DFT results

Within PBEsol, Ge7 Pb4 Sn1 in P3m1 is found to have a lowest ω_opt(Γ) (< 0 if imaginary) of 15.87 1/cm.
Ca2PSb2 in Immm was studied in MACE-MPA-0 (machine-learned potential) (remark: without LO-TO splitting), where its highest-frequency Γ mode without LO–TO splitting equals 214 1/cm.